Relaxed structures from a DFT study of Li on Ga's site at the perfect basal screw dislocation in GaN (P63mc)

They can include metastable forms and reference structures, such as a clean host or a free molecule. Learned potentials proposed many of the starting structures, and made any amorphous part.

The defect in the perfect supercell (Ga287LiN288, charge -2), relaxed in r2SCAN:
576
Lattice="16.5425 -15.5511 0 16.5425 15.5511 0 0 0 12.7345" pbc="T T T"
N 18.383 -13.512 0.003
Ga 14.717 -12.971 0.001
N 14.701 -11.005 0.002
N 20.238 -10.995 0.002
Ga 12.87 -10.374 0.002
Ga 18.383 -10.411 0.002
N 12.862 -8.415 0.001
N 18.383 -8.427 0.002
N 23.902 -8.415 0.001
Ga 9.186 -7.776 0.001
Ga 14.704 -7.783 0.001
Ga 20.218 -7.794 0.001
N 9.188 -5.824 0.001
N 14.702 -5.825 0.001
N 20.221 -5.83 0.001
N 25.739 -5.824 0.001
Ga 7.345 -5.179 0.002
Ga 12.865 -5.188 0.001
Ga 18.382 -5.197 0.001
Ga 23.901 -5.188 0.001
N 7.35 -3.231 0.002
N 12.866 -3.234 0.001
N 18.382 -3.239 0.001
N 23.898 -3.234 0.001
N 29.409 -3.232 0.002
Ga 9.182 -2.59 0.002
Ga 14.704 -2.6 0.001
Ga 20.221 -2.601 0.001
Ga 25.739 -2.594 0.001
Ga 3.668 -2.542 0.002
N 3.765 -0.662 0.003
N 9.197 -0.639 0.002
N 14.707 -0.645 0.001
N 20.22 -0.646 0.001
N 25.73 -0.641 0.002
N 31.241 -0.639 0.002
Li 1.84 -0.005 0.001
Ga 7.341 -0.007 0.002
Ga 12.867 -0.005 0.001
Ga 18.382 -0.008 0.001
Ga 23.896 -0.005 0.002
Ga 29.423 -0.002 0.002
N 12.871 1.948 0.001
N 18.382 1.944 0.001
N 23.893 1.949 0.001
N 7.359 1.952 0.002
N 29.405 1.955 0.002
Ga 3.643 2.561 0.002
Ga 9.188 2.587 0.002
Ga 14.707 2.587 0.001
Ga 20.22 2.585 0.001
Ga 25.734 2.589 0.001
N 9.198 4.543 0.001
N 14.709 4.538 0.001
N 20.219 4.536 0.001
N 25.73 4.543 0.001
Ga 7.354 5.177 0.002
Ga 12.871 5.181 0.001
Ga 18.382 5.179 0.001
Ga 23.894 5.181 0.001
N 12.871 7.131 0.001
N 18.382 7.125 0.002
N 23.893 7.132 0.001
Ga 9.195 7.773 0.001
Ga 14.71 7.775 0.001
Ga 20.217 7.776 0.002
N 14.708 9.719 0.002
N 20.219 9.718 0.002
Ga 12.877 10.371 0.002
Ga 18.382 10.386 0.002
N 18.383 12.313 0.002
Ga 14.718 12.966 0.002
N 15.617 -13.595 1.597
Ga 17.482 -12.99 1.563
N 11.943 -11.006 1.593
N 17.454 -10.994 1.607
Ga 15.628 -10.378 1.595
Ga 21.14 -10.377 1.59
N 10.106 -8.416 1.593
N 15.619 -8.413 1.594
N 21.145 -8.413 1.596
Ga 11.945 -7.78 1.593
Ga 17.464 -7.794 1.59
Ga 22.979 -7.782 1.593
N 6.433 -5.828 1.593
N 11.945 -5.824 1.593
N 17.462 -5.83 1.593
N 22.981 -5.824 1.593
Ga 10.105 -5.184 1.593
Ga 15.625 -5.194 1.593
Ga 21.141 -5.194 1.592
Ga 26.66 -5.184 1.593
N 4.597 -3.243 1.599
N 10.109 -3.232 1.593
N 15.625 -3.237 1.593
N 21.14 -3.237 1.593
N 26.654 -3.232 1.594
Ga 6.419 -2.581 1.593
Ga 11.944 -2.595 1.593
Ga 17.463 -2.602 1.593
Ga 22.979 -2.598 1.593
Ga 28.499 -2.59 1.593
N 6.456 -0.635 1.609
N 11.951 -0.642 1.594
N 17.463 -0.647 1.593
N 22.975 -0.644 1.593
N 28.485 -0.638 1.593
Ga 4.573 -0.01 1.564
Ga 10.108 -0.003 1.593
Ga 15.625 -0.007 1.593
Ga 21.139 -0.007 1.593
Ga 26.656 -0.002 1.593
Ga 32.208 -0.011 1.589
N 15.626 1.946 1.593
N 21.138 1.946 1.593
N 4.606 1.957 1.598
N 10.116 1.952 1.594
N 26.648 1.952 1.593
Ga 6.427 2.584 1.593
Ga 11.949 2.588 1.593
Ga 17.463 2.585 1.593
Ga 22.976 2.587 1.593
Ga 28.494 2.588 1.592
N 6.444 4.545 1.595
N 11.954 4.541 1.593
N 17.464 4.536 1.593
N 22.975 4.539 1.593
Ga 10.114 5.181 1.593
Ga 15.627 5.18 1.593
Ga 21.137 5.18 1.593
Ga 26.652 5.181 1.593
N 10.116 7.135 1.593
N 15.627 7.128 1.594
N 21.137 7.128 1.593
Ga 11.954 7.775 1.593
Ga 17.465 7.777 1.592
Ga 22.973 7.776 1.593
N 11.953 9.726 1.593
N 17.465 9.718 1.593
Ga 15.632 10.374 1.591
Ga 21.133 10.373 1.592
N 15.621 12.308 1.592
Ga 17.469 13.01 1.586
N 0.88 -0.661 1.663
Ga 1.825 -0.01 3.148
N 18.384 -13.594 3.192
Ga 14.712 -12.968 3.179
N 14.699 -11.006 3.188
N 20.223 -11.004 3.186
Ga 12.867 -10.373 3.185
Ga 18.38 -10.378 3.183
N 12.863 -8.415 3.185
N 18.384 -8.413 3.188
N 23.902 -8.415 3.186
Ga 9.187 -7.776 3.185
Ga 14.704 -7.783 3.184
Ga 20.221 -7.784 3.185
N 9.188 -5.824 3.185
N 14.703 -5.825 3.186
N 20.222 -5.825 3.186
N 25.739 -5.824 3.185
Ga 7.347 -5.18 3.183
Ga 12.865 -5.188 3.185
Ga 18.382 -5.195 3.184
Ga 23.9 -5.188 3.185
N 7.354 -3.232 3.186
N 12.867 -3.234 3.185
N 18.382 -3.237 3.185
N 23.898 -3.233 3.185
N 29.411 -3.231 3.186
Ga 3.672 -2.584 3.179
Ga 9.185 -2.591 3.185
Ga 14.704 -2.599 3.184
Ga 20.221 -2.601 3.184
Ga 25.738 -2.594 3.185
N 3.684 -0.638 3.191
N 9.202 -0.639 3.19
N 14.707 -0.644 3.185
N 20.219 -0.646 3.185
N 25.731 -0.64 3.185
N 31.226 -0.634 3.193
Ga 7.355 0.001 3.186
Ga 12.868 -0.004 3.185
Ga 18.382 -0.008 3.185
Ga 23.896 -0.004 3.185
Ga 29.411 0 3.187
N 12.871 1.949 3.185
N 18.382 1.945 3.185
N 23.893 1.949 3.185
N 7.362 1.956 3.188
N 29.403 1.956 3.187
Ga 3.673 2.58 3.177
Ga 9.192 2.59 3.186
Ga 14.707 2.587 3.185
Ga 20.22 2.586 3.185
Ga 25.734 2.589 3.185
N 9.199 4.545 3.186
N 14.709 4.539 3.185
N 20.219 4.537 3.185
N 25.73 4.543 3.185
Ga 7.356 5.179 3.184
Ga 12.871 5.182 3.185
Ga 18.382 5.18 3.185
Ga 23.893 5.182 3.185
N 12.872 7.133 3.185
N 18.382 7.128 3.185
N 23.892 7.133 3.185
Ga 9.196 7.773 3.185
Ga 14.711 7.777 3.185
Ga 20.218 7.775 3.185
N 14.709 9.723 3.186
N 20.22 9.718 3.186
Ga 12.877 10.371 3.184
Ga 18.382 10.375 3.182
N 18.386 12.308 3.188
Ga 14.717 12.972 3.176
N 15.623 -13.597 4.777
Ga 17.468 -12.968 4.77
N 11.942 -11.006 4.778
N 17.461 -11.004 4.78
Ga 15.625 -10.377 4.776
Ga 21.138 -10.375 4.774
N 10.106 -8.415 4.777
N 15.623 -8.416 4.777
N 21.143 -8.415 4.778
Ga 11.946 -7.779 4.777
Ga 17.463 -7.784 4.776
Ga 22.98 -7.781 4.777
N 6.433 -5.825 4.777
N 11.945 -5.824 4.777
N 17.462 -5.825 4.777
N 22.98 -5.825 4.777
Ga 10.106 -5.184 4.777
Ga 15.623 -5.191 4.777
Ga 21.141 -5.191 4.777
Ga 26.66 -5.184 4.777
N 4.598 -3.232 4.779
N 10.111 -3.232 4.777
N 15.625 -3.235 4.777
N 21.14 -3.235 4.777
N 26.655 -3.232 4.777
Ga 6.429 -2.588 4.776
Ga 11.946 -2.595 4.777
Ga 17.463 -2.601 4.776
Ga 22.979 -2.597 4.777
Ga 28.499 -2.589 4.776
N 0.927 -0.633 4.793
N 6.441 -0.637 4.78
N 11.954 -0.642 4.778
N 17.464 -0.646 4.777
N 22.975 -0.643 4.777
N 28.482 -0.638 4.781
Ga 4.591 -0.001 4.77
Ga 10.113 -0.001 4.778
Ga 15.626 -0.007 4.776
Ga 21.138 -0.006 4.777
Ga 26.652 -0.002 4.778
Ga 32.177 -0.007 4.769
N 15.627 1.947 4.777
N 21.137 1.947 4.777
N 4.601 1.957 4.779
N 10.117 1.953 4.778
N 26.648 1.953 4.778
Ga 6.433 2.588 4.776
Ga 11.951 2.59 4.777
Ga 17.464 2.586 4.777
Ga 22.976 2.588 4.777
Ga 28.492 2.589 4.777
N 6.44 4.546 4.777
N 11.954 4.543 4.777
N 17.464 4.537 4.777
N 22.974 4.54 4.777
Ga 10.115 5.182 4.777
Ga 15.627 5.182 4.777
Ga 21.137 5.181 4.777
Ga 26.651 5.182 4.777
N 10.117 7.136 4.777
N 15.627 7.131 4.777
N 21.137 7.13 4.778
Ga 11.955 7.777 4.777
Ga 17.465 7.777 4.777
Ga 22.973 7.777 4.777
N 11.953 9.728 4.777
N 17.464 9.723 4.778
Ga 15.631 10.375 4.775
Ga 21.134 10.373 4.775
N 15.627 12.322 4.775
Ga 17.472 12.973 4.769
N 18.384 -13.591 6.37
Ga 14.711 -12.967 6.369
N 14.701 -11.007 6.369
N 20.223 -11.004 6.369
Ga 12.867 -10.372 6.369
Ga 18.381 -10.377 6.369
N 12.864 -8.415 6.369
N 18.383 -8.415 6.369
N 23.902 -8.415 6.369
Ga 9.187 -7.776 6.369
Ga 14.705 -7.783 6.369
Ga 20.221 -7.784 6.369
N 9.188 -5.824 6.369
N 14.703 -5.826 6.369
N 20.221 -5.826 6.369
N 25.738 -5.824 6.369
Ga 7.348 -5.181 6.369
Ga 12.865 -5.188 6.369
Ga 18.382 -5.192 6.369
Ga 23.9 -5.188 6.369
N 7.354 -3.231 6.369
N 12.868 -3.234 6.369
N 18.382 -3.236 6.369
N 23.897 -3.234 6.369
N 29.413 -3.23 6.369
Ga 3.675 -2.585 6.369
Ga 9.188 -2.591 6.369
Ga 14.705 -2.598 6.369
Ga 20.221 -2.599 6.369
Ga 25.738 -2.594 6.369
N 3.686 -0.635 6.37
N 9.197 -0.639 6.369
N 14.709 -0.644 6.369
N 20.219 -0.645 6.369
N 25.728 -0.641 6.369
N 31.246 -0.635 6.37
Ga 1.841 0.002 6.37
Ga 7.351 0 6.369
Ga 12.87 -0.004 6.369
Ga 18.382 -0.007 6.369
Ga 23.895 -0.004 6.369
Ga 29.415 -0.002 6.369
N 12.873 1.95 6.369
N 18.382 1.945 6.369
N 23.892 1.949 6.369
N 7.36 1.955 6.369
N 29.406 1.954 6.369
Ga 3.677 2.587 6.369
Ga 9.192 2.59 6.369
Ga 14.708 2.588 6.369
Ga 20.22 2.586 6.369
Ga 25.732 2.59 6.369
N 9.197 4.545 6.369
N 14.71 4.54 6.369
N 20.219 4.537 6.369
N 25.729 4.543 6.369
Ga 7.355 5.18 6.369
Ga 12.872 5.183 6.369
Ga 18.382 5.181 6.369
Ga 23.893 5.182 6.369
N 12.873 7.135 6.369
N 18.382 7.13 6.369
N 23.892 7.134 6.369
Ga 9.196 7.774 6.369
Ga 14.711 7.779 6.369
Ga 20.218 7.777 6.369
N 14.71 9.728 6.369
N 20.22 9.725 6.369
Ga 12.875 10.371 6.369
Ga 18.381 10.375 6.369
N 18.382 12.319 6.369
Ga 14.716 12.966 6.369
N 0.927 -0.633 7.948
N 15.623 -13.597 7.96
Ga 17.468 -12.969 7.969
N 11.942 -11.006 7.959
N 17.461 -11.005 7.958
Ga 15.625 -10.377 7.962
Ga 21.138 -10.375 7.963
N 10.106 -8.415 7.96
N 15.623 -8.416 7.96
N 21.143 -8.415 7.96
Ga 11.946 -7.779 7.96
Ga 17.463 -7.785 7.961
Ga 22.98 -7.781 7.961
N 6.432 -5.825 7.961
N 11.945 -5.824 7.96
N 17.462 -5.826 7.96
N 22.98 -5.825 7.96
Ga 10.106 -5.184 7.961
Ga 15.623 -5.191 7.96
Ga 21.141 -5.191 7.961
Ga 26.66 -5.184 7.961
N 4.598 -3.232 7.96
N 10.111 -3.232 7.96
N 15.625 -3.236 7.96
N 21.14 -3.235 7.96
N 26.655 -3.232 7.96
Ga 6.429 -2.588 7.963
Ga 11.946 -2.595 7.96
Ga 17.463 -2.601 7.961
Ga 22.979 -2.597 7.96
Ga 28.499 -2.589 7.962
N 6.441 -0.637 7.958
N 11.954 -0.642 7.959
N 17.464 -0.646 7.96
N 22.975 -0.643 7.961
N 28.482 -0.638 7.958
Ga 4.591 -0.001 7.97
Ga 10.113 -0.001 7.96
Ga 15.626 -0.006 7.961
Ga 21.138 -0.006 7.961
Ga 26.653 -0.002 7.959
Ga 32.177 -0.007 7.97
N 15.627 1.947 7.96
N 21.137 1.946 7.96
N 4.601 1.957 7.96
N 10.117 1.953 7.96
N 26.648 1.953 7.96
Ga 6.433 2.588 7.962
Ga 11.951 2.59 7.96
Ga 17.464 2.586 7.96
Ga 22.976 2.588 7.961
Ga 28.492 2.589 7.961
N 6.44 4.546 7.96
N 11.954 4.543 7.96
N 17.464 4.537 7.96
N 22.974 4.54 7.96
Ga 10.115 5.182 7.96
Ga 15.627 5.182 7.96
Ga 21.137 5.181 7.96
Ga 26.651 5.182 7.96
N 10.117 7.136 7.96
N 15.627 7.131 7.96
N 21.137 7.13 7.96
Ga 11.955 7.777 7.961
Ga 17.465 7.778 7.961
Ga 22.973 7.777 7.961
N 11.953 9.728 7.96
N 17.464 9.723 7.96
Ga 15.631 10.376 7.963
Ga 21.134 10.373 7.963
N 15.627 12.322 7.963
Ga 17.472 12.973 7.97
N 18.383 -13.594 9.548
N 14.699 -11.006 9.55
N 18.384 -8.413 9.549
N 3.683 -0.638 9.55
N 9.202 -0.639 9.548
N 31.227 -0.634 9.546
Ga 14.712 -12.969 9.559
N 20.223 -11.005 9.552
Ga 12.867 -10.373 9.552
Ga 18.38 -10.378 9.556
N 12.863 -8.415 9.552
N 23.902 -8.415 9.552
Ga 9.187 -7.776 9.552
Ga 14.704 -7.783 9.553
Ga 20.221 -7.784 9.552
N 9.188 -5.824 9.552
N 14.703 -5.825 9.551
N 20.222 -5.825 9.552
N 25.739 -5.824 9.552
Ga 7.347 -5.18 9.554
Ga 12.865 -5.188 9.552
Ga 18.382 -5.195 9.553
Ga 23.9 -5.188 9.552
N 7.354 -3.232 9.553
N 12.867 -3.234 9.553
N 18.382 -3.238 9.552
N 23.898 -3.234 9.552
N 29.411 -3.231 9.552
Ga 3.672 -2.584 9.56
Ga 9.185 -2.591 9.553
Ga 14.705 -2.599 9.553
Ga 20.221 -2.601 9.553
Ga 25.738 -2.594 9.552
N 14.707 -0.644 9.552
N 20.219 -0.646 9.552
N 25.731 -0.64 9.552
Ga 1.824 -0.011 9.592
Ga 7.355 0.001 9.552
Ga 12.868 -0.004 9.553
Ga 18.382 -0.008 9.553
Ga 23.896 -0.004 9.553
Ga 29.412 0 9.552
N 12.871 1.949 9.552
N 18.382 1.945 9.552
N 23.893 1.949 9.552
N 7.362 1.956 9.55
N 29.403 1.956 9.55
Ga 3.672 2.58 9.562
Ga 9.192 2.59 9.552
Ga 14.707 2.587 9.552
Ga 20.22 2.586 9.552
Ga 25.734 2.589 9.553
N 9.199 4.545 9.551
N 14.709 4.539 9.552
N 20.219 4.537 9.552
N 25.73 4.543 9.552
Ga 7.356 5.179 9.553
Ga 12.871 5.182 9.552
Ga 18.382 5.18 9.553
Ga 23.893 5.182 9.552
N 12.872 7.133 9.552
N 18.382 7.128 9.552
N 23.892 7.133 9.552
Ga 9.196 7.773 9.552
Ga 14.711 7.777 9.553
Ga 20.218 7.775 9.553
N 14.709 9.723 9.552
N 20.22 9.718 9.552
Ga 12.876 10.371 9.553
Ga 18.382 10.375 9.556
N 18.386 12.309 9.551
Ga 14.717 12.972 9.562
N 15.617 -13.595 11.141
N 11.943 -11.006 11.144
N 17.454 -10.995 11.131
Ga 15.628 -10.378 11.143
Ga 21.14 -10.377 11.148
N 10.106 -8.416 11.144
N 15.619 -8.414 11.144
N 21.145 -8.413 11.141
Ga 11.945 -7.78 11.144
Ga 17.464 -7.794 11.147
Ga 22.979 -7.782 11.144
N 6.433 -5.828 11.144
N 11.945 -5.824 11.144
N 17.462 -5.83 11.144
N 22.981 -5.824 11.144
Ga 10.105 -5.184 11.144
Ga 15.625 -5.194 11.144
Ga 21.14 -5.194 11.145
Ga 26.66 -5.184 11.144
N 4.597 -3.243 11.14
N 10.109 -3.232 11.145
N 15.625 -3.237 11.144
N 21.14 -3.237 11.144
N 26.654 -3.232 11.144
Ga 6.419 -2.581 11.145
Ga 11.944 -2.595 11.144
Ga 17.463 -2.602 11.144
Ga 22.979 -2.598 11.144
Ga 28.499 -2.59 11.145
N 0.878 -0.663 11.075
N 6.456 -0.635 11.13
N 11.951 -0.642 11.144
N 17.463 -0.647 11.144
N 22.975 -0.644 11.144
N 28.485 -0.638 11.145
Ga 10.108 -0.003 11.145
Ga 15.625 -0.007 11.144
Ga 21.139 -0.007 11.144
Ga 26.656 -0.002 11.145
Ga 32.208 -0.011 11.149
N 15.626 1.946 11.144
N 21.138 1.946 11.144
N 4.606 1.956 11.141
N 10.116 1.952 11.144
N 26.648 1.952 11.144
Ga 6.426 2.583 11.146
Ga 11.949 2.588 11.144
Ga 17.463 2.585 11.144
Ga 22.976 2.587 11.144
Ga 28.494 2.588 11.145
N 6.444 4.545 11.142
N 11.954 4.541 11.144
N 17.464 4.536 11.144
N 22.975 4.539 11.144
Ga 10.114 5.181 11.145
Ga 15.627 5.18 11.144
Ga 21.137 5.18 11.144
Ga 26.652 5.181 11.144
N 10.116 7.135 11.144
N 15.627 7.128 11.144
N 21.137 7.128 11.144
Ga 11.954 7.775 11.144
Ga 17.465 7.777 11.145
Ga 22.973 7.776 11.145
N 11.953 9.726 11.144
N 17.465 9.718 11.145
Ga 15.632 10.374 11.146
Ga 21.133 10.374 11.146
N 15.621 12.309 11.146
Ga 17.482 -12.99 11.176
Ga 4.573 -0.011 11.176
Ga 17.469 13.01 11.152
